Calculated properties

According to r2SCAN+rVV10//rev-vdW-DF2, the Ir(C₂H₄)₂/Ir(211) adsorption system (remark: the same calculation in rev-vdW-DF2 missed its lab check) has an E_form (ref. Ir(s), CH₄(g), H₂(g)) of 1.92 eV.

At the r2SCAN on PBEsol geometries level, randomly located hydrogen interstitial defects (H_i) in aluminum in Fm3̄m, no. 225 (5.8 per 100 lattice sites) shows an approx. Al share of PDOS(E_F) of 99 % and an approx. H share of PDOS(E_F) of 1 %.

According to B2GP-PLYP-D3(BJ)//ωB97X-D3(BJ), gaseous VMe3 (name: trimethylvanadium) (remark: the singlet is spin-contaminated, so the true gap is probably about twice this) has a S–T gap E_singlet − E_triplet (without ZPVE) of 0.41 eV.

According to r2SCAN+rVV10, Ba-doped monoclinic ZrO₂ (P21/c) with Ba on 3.12% of cation sites and charge-compensating vacancies on 1.56% of O sites (clamped to the polar phase's (001) plane at 0% biaxial strain, in its own lowest orientation, one quasi-random Zr31BaO63 cell) has an average effective coordination number of Ba of 5.8, a d_mean(Ba), bond length of 2.558 angstrom, an average effective coordination number of Zr of 6.6, a d_mean(Zr), bond length of 2.139 angstrom, an average effective coordination number of O of 3.3 and a d_mean(O), bond length of 2.140 angstrom.

At the HSE06 on r2SCAN geometries level, an O atom (bonded to 4 In; 2.77 Å from the defect) at interstitial H (charge -1; as a hydroxyl; nearest metals In at 2.5 Å, In at 2.5 Å, In at 2.8 Å, In at 3.0 Å and In at 3.1 Å) in amorphous In-Ga oxide (In:Ga = 3:1) (remark: such values missed their lab check; a learned potential made the glass; it may ionize in a larger cell; metals trap two of the electrons, and in HSE06 such forms are almost never as stable as charge +1; includes a lasting rearrangement of the glass) shows a C_Q (e²qQ/h) of ¹⁷O of -2.48 MHz.

At the r²SCAN level, interstitial fluorine in an m-HfO₂(010) stack contacted on both sides by TiN(001) electrodes, with an O excess of 3.7 nm⁻² (2.6 Å from the electrode's outer plane at interface 1, 9.4×10¹³ per cm²) (remark: one site in one model) shows a number of electrons transferred from the defect to the electrode (Bader) of -0.39, a d(F–Hf), shortest bond of the F atom of 2.02 angstrom and a Q_Bader(F) of -0.77 e.

According to r²SCAN, O interstitial defect in amorphous InGaZnO₄, cooling rate = 3 K/ps (at a site where it rests at charge 0 as a peroxide ion, with O bonded to Ga at 1.98 Å, In at 2.13 Å, and O bonded to Zn at 2.01 Å, In at 2.23 Å) (remark: a learned potential made the glass; not checked against measurements, and a related check on crystals missed; the RPA puts such levels lower in energy; one site in one model) has a (0/2−) charge transition level below the CBM of 0.84 eV.

At the rev-vdW-DF2 level, an ordered monolayer of the alcohol C4H10O (R-OH → RO* + ½ H2, R = butyl) on clean copper (111) surface (4.55 molecules per nm², 1 per cell) (remark: this kind of calculation missed its lab check) shows a ML thickness (top atom of uncoated substrate to top atom of film, leaving out H) of 5.4 angstrom.

At the PBEsol on rescaled r2SCAN geometries level, an isolated 1.05 nm thick (110) slab of rhodium aluminide in Pm3̄m, no. 221 (5 atomic layers, with 8 F atoms/nm² adsorbed in an ordered layer on the top face, 300 K, current along [001]) (remark: not checked against measurements) shows a ballistic conductance per unit width of 8.13 G₀/nm, a ballistic conductance per unit area of 0.599 ×10¹⁵ S/m², a conductance per unit cross section relative to bulk in the ballistic limit of 1.24, a σ/σ_bulk in the constant relaxation time approximation with τ = τ_bulk of 0.852 and a ballistic conductance relative to the clean film along the same crystal direction of 0.890.

According to r²SCAN, Gd–Ti co-doped polar o-phase ZrO₂ (Pca2_1) with Gd on 12.5% and Ti on 6.25% of cation sites, compensated by vacancies on 3.12% of O sites (stress-free, one quasi-random Zr26Gd4Ti2O62 cell, single domain, axis 1 the long one and 3 along the polarization as counted from fluorite) (remark: not checked against measurements; the polar phase is strongly distorted) has a stress-form piezoelectric constant (e33) of -0.57 C/m2, a stress-form piezoelectric constant (e31) of -0.71 C/m2, a stress-form piezoelectric constant (e32) of -0.59 C/m2, a stress-form piezoelectric constant (e15) of 0.02 C/m2 and a stress-form piezoelectric constant (e24) of 0.78 C/m2.

According to ωB97M(2)//PBE0-D3(BJ), the gas-phase reaction SiMe4 + HF → SiMe3F + CH4 has a ΔH_298K for the reaction of -152.4 kJ mol⁻¹.

According to r²SCAN, an O atom (bonded to 3 Ga at 1.87 to 1.93 Å) in amorphous In-Ga-Zn oxide (In:Ga:Zn = 1:4:1) (defect-free, quenched sample 2) (remark: such values missed their lab check; a learned potential made the glass) has a C_Q (e²qQ/h) of ¹⁷O of 5.26 MHz and an EFG tensor asymmetry of 0.53.

At the r²SCAN level, w-AlN:La with La at 25% of cation sites, located in every other (0001) cation plane (stress-free, Al36La12N48 cell) (remark: the same calculation in r2SCAN+rVV10 missed its lab check) shows an ordinary component of the high-frequency dielectric tensor, E ⊥ c of 5.80 and an extraordinary component of the high-frequency dielectric tensor, E ∥ c of 5.39.

According to ωB97M-V//ωB97X-D3(BJ), gaseous FeI (name: iron monoiodide) (remark: a ground state's spin is unsure) has an E_elec(S = 3/2) − E_elec(S = 5/2) of -0.26 eV.

According to r2SCAN with HSE06 band edges, interstitial ruthenium (Ruᵢ) in hexagonal gallium nitride (in the growth that favours it most, with chemical potentials relative to the elements of -0.79 eV for Ru) (remark: a lower state may be missing; not checked against measurements) has a defect formation energy at the valence band maximum (q = +2) of 4.15 eV, a defect formation energy at the valence band maximum (q = 0) of 9.16 eV, a defect formation energy at the valence band maximum (q = -1) of 12.37 eV and a formation energy (E_F = E_g/2) of 7.36 eV.

According to rev-vdW-DF2, the reaction NH3* + I* → NH2* + HI* on Si-terminated hexagonal MoSi2(10-11) has a N-H bond length in the transition state (breaking bond) of 1.57 angstrom, a length of the forming H-I bond in the transition state of 1.77 angstrom, a magnitude of the imaginary frequency at the transition state in the rigid-slab approximation of 514 1/cm, a Bader charge on the adsorbate in the transition state (net) of -0.67 e and a zero-point energy contribution to the forward activation barrier of -0.21 eV.

According to ωB97M-V//ωB97X-D3(BJ), anion dissociation (SiF₂Br⁻ → SiF₂⁻ + Br, gas phase) (remark: not checked against measurements) has a fragmentation energy at 0 K of 4.37 eV.

According to r2SCAN+rVV10, the removal of one surface atom as SiH2(g) on Si(110)-H surface with 9.6 nm⁻² of additional adsorbed H on top of one H per top Si atom (1.25 nm² cell) (remark: not checked against measurements; a rebuilt layer, which a real surface needn't reach; an upper bound) has a lowest-energy removal cost among the sites examined, any ligands taken off the surface of 2.91 eV.

At the rev-vdW-DF2//r2SCAN+rVV10 level, the reaction Ru(EtCp)2 → C14H17Ru* + H* (by C-H scission; Ru(EtCp)2 = bis(ethylcyclopentadienyl)ruthenium) at a full inhibitor layer of methoxytrimethylsilane (bound by SiMe3(OMe) → SiC4H11O* + ½ H2; 2.5 per nm²) on pristine Ru(0001) (1.57 nm² cell) (remark: not checked against measurements; an unconfirmed saddle) shows a transition-state energy relative to the separated reactants of 0.89 eV, a surface reaction barrier starting from the adsorbed state of 1.49 eV and an inhibitor-induced shift in transition-state energy (inhibited minus uninhibited surface, each at its best site) of 2.73 eV.

At the rev-vdW-DF2 with HSE06 band edges level, Br on As's site in zinc-blende InAs in F-43m (with the pure elements as reservoirs) (remark: not checked against measurements) shows a formation energy (E_F = E_g/2) of -0.40 eV and a most stable charge state with the Fermi level at midgap of 2 e.

According to rev-vdW-DF2, solid V(NMe2)4 (molecular crystal, space group P-1, 4 formula units per primitive cell) (remark: this method missed its lab check on differences between like compounds; this functional's sublimation energies depend on the pseudopotentials) has an electronic sublimation energy (no vibrational corrections) of 88.8 kJ mol⁻¹, an enthalpy of sublimation at 298 K of 84.6 kJ mol⁻¹, a negative of the intermolecular lattice energy of 89.7 kJ mol⁻¹ and an energy of the gas-phase optimised molecule relative to the isolated molecule in its crystal conformation of -1.0 kJ mol⁻¹.

At the r2SCAN+rVV10 level, germanium-alloyed rutile TiO₂ containing 3 Ge in place of Ti per 8 formula units (one quasi-random cell, stress-free, space group C2/m) (remark: not checked against measurements) shows a fractional contribution of oxygen to the valence band edge of 0.99, a Ti weight at the conduction band minimum (CBM) of 0.84, an O weight at the conduction band minimum (CBM) of 0.09 and a Ge weight at the conduction band minimum (CBM) of 0.07.

According to ωB97X-D3(BJ), gaseous ZrMe4⁻ (doublet, anion of: tetramethylzirconium) has a charge on the Zr atom from Hirshfeld population analysis (HPA) of 0.47 e, a Hirshfeld charge on each CH3 ligand of -0.37 e, a Hirshfeld spin population on the Zr atom of 0.82 and a Hirshfeld fragment spin population per methyl ligand of 0.04.

At the HSE06 level, interstitial O near the interface of amorphous SiO2 on amorphous InGaZnO4 (3.2 Å into the amorphous InGaZnO4 from interface 2, bonded to 2 In + 1 O at charge +1, bonded to 3 In + 1 Zn at charge -2) (remark: one site in one model; includes a wider rearrangement of the stack; this method missed its lab check; includes rebonding) shows an energy of the vertical +1 → 0 charge transition level measured from the valence band edge of amorphous InGaZnO₄ of 3.38 eV, a structural relaxation energy after vertical charging, q = +1 to q = 0 of 1.85 eV, an energy of the vertical 0 → +1 charge transition level measured from the valence band edge of amorphous InGaZnO₄ of 0.08 eV, a structural relaxation energy after vertical charging, q = 0 to q = +1 of 1.44 eV and a configuration coordinate displacement ΔQ for the +1/0 transition of 12.0 amu^½ Å.

According to HSE06 on r2SCAN geometries, an O atom (bonded to 2 Ga and 1 Zn at 1.83 to 1.94 Å) in amorphous In-Ga-Zn oxide (In:Ga:Zn = 2:2:1) (defect-free, quenched sample 6) (remark: such values missed their lab check; a learned potential made the glass) has a C_Q (e²qQ/h) of ¹⁷O of 5.83 MHz.

At the r2SCAN on r2SCAN+rVV10 geometries level, one N2 molecule in densified SiO₂ glass (at one cell's bottleneck, in a ring of 7 Si and 7 O atoms, centred 1.85 Å from the nearest atom of the undisturbed glass, closest contact N to O 2.38 Å) (remark: not checked against measurements; the glass is a bond-switching model) shows an activation energy for permeation, from the gas phase to the top of the easiest path through the glass of 2.81 eV and a diffusion barrier (highest point on the lowest-barrier path through the glass, relative to the lowest-energy site) of 2.24 eV.

According to CCSD(T)//PBE0-D3(BJ), the gas-phase reaction SeH(NEtMe) → SeH(NHMe) + C2H4 (remark: not checked against measurements) has a ΔH_298K for the reaction of 84.7 kJ mol⁻¹.

According to r2SCAN+rVV10 on rev-vdW-DF2 geometries, an ordered monolayer of the carboxylic acid C9H18O2 (R-COOH → RCOO* + ½ H2, R = octyl) on clean tungsten (110) surface (4.72 molecules per nm², 1 per cell) (remark: not checked against measurements) has an energy change per molecule on reaction of the gas with the uncoated surface (negative if energy is released) of -2.89 eV and a φ (uncoated substrate) of 5.02 eV.

At the B2GP-PLYP-D3(BJ)//ωB97X-D3(BJ) level, the electron-induced heterolytic cleavage InClBr₂ → InClBr⁺ + Br⁻ in the gas phase (remark: not checked against measurements) shows a 0 K thermochemical threshold energy of 7.86 eV.

According to HSE06, wurtzite GaN with Sc on 25% of the cation sites, with the dopants filling adjacent basal planes in turn (stress-free, Ga36Sc12N48 cell) (remark: the same calculation in r2SCAN+rVV10 missed its lab check) has an ordinary component of the high-frequency dielectric tensor, E ⊥ c of 5.41 and an extraordinary component of the high-frequency dielectric tensor, E ∥ c of 5.35.

According to LDA, wurtzite-type GaN substituted with zinc on 18.8% of the cation sites and compensating nitrogen vacancies on 6.25% of the nitrogen sites (stress-free, one quasi-random Ga39Zn9N45 cell, single domain) (remark: the same calculation in r2SCAN+rVV10 missed its lab check; the gap is narrow, which makes responses unsure) has a d33 of 3.8 pm/V, a d31 of -2.0 pm/V, a d15 of -4.2 pm/V and a film piezoelectric modulus d33,f under substrate clamping, along c of 2.64 pm/V.

According to transition-state theory on PBEsol with r2SCAN+rVV10's prefactor, N/Ta(110) (single adatom) (remark: the same calculation in r2SCAN+rVV10 missed its lab check on barriers) has a rate constant k_hop(25 °C) per path, easiest direction of 1.4e-13 s⁻¹, a rate constant k_hop(100 °C) per path, easiest direction of 2.1e-08 s⁻¹, a rate constant k_hop(250 °C) per path, easiest direction of 0.016 s⁻¹ and a rate constant k_hop(400 °C) per path, easiest direction of 30 s⁻¹.